Formula, System, Functional, Remark, ¹⁷O QCC (C_Q) [MHz]
melt-quenched amorphous InGaZnO4 (quench rate 270 K/ps), "O atom (bonded to 2 In and 2 Zn at 1.90 to 2.23 Å), melt-quench model no. 7, without defects", r2SCAN with semicore states, such values missed their lab check; a learned potential made the glass, 2.57